Y3AuO (Pnma), temperature: 300
functional: Boltzmann equation in r2SCAN+rVV10
mean width of the phonons, as a share of their frequency, at 300 K by the Boltzmann equation in r2SCAN: 1.64 %
share of the lattice thermal conductivity that is tunnelling between modes at 300 K by the Boltzmann equation in r2SCAN: 7.09 %

magnesium phosphide MgP₂ (P6₃/mmc, #194), no spin
functional: optB86b-vdW
volume: 17.3 Å³/atom

Ti₄Rh₃ intermetallic (I4/mmm, #139)
functional: G₀W₀@r2SCAN
lifetime of electrons at 2 eV by G0W0: 2.24 fs
inelastic mean free path of electrons at 2 eV by G0W0: 0.6 nm
inelastic mean free path of electrons at 5 eV by G0W0: 0.7 nm
lifetime of holes at 2 eV by G0W0: 6.6 fs
inelastic mean free path of holes at 2 eV by G0W0: 2.7 nm

Fe2WO6 (P42/mnm), temperature: 300
functional: r2SCAN+U
share of the heat-carrying phonons' scattering that is by four-phonon collisions at 300 K by the Boltzmann equation in r2SCAN+U: 10.3 %
free path beyond which half of the heat is carried at 300 K by the Boltzmann equation in r2SCAN+U: 33.0 nm